{"compound": "(212) orthorhombic ZrMoN2 surface", "space_group": "Pnma, no. 62", "method": "r2SCAN", "surface energy [J/m2]": 2.2}
{"compound": "4H-AlN", "space_group": "P6_3mc, no. 186", "measured": "AlN (4H, P63mc): band gap 5.9 eV (film, 298 K, approximate value, epitaxial layer on 4H-SiC, reflectance spectra)", "method": "GW (G0W0@r²SCAN)", "calculated band gap [eV]": 6.1}
{"compound": "BaCoN", "space_group": "Cmcm", "method": "r2SCAN", "lead of parallel spins over the best other order [meV per magnetic atom]": -225}
{"compound": "rhombohedral NaTbO2", "space_group": "R-3m, no. 166", "method": "r2SCAN", "volume [Å³/atom]": 14}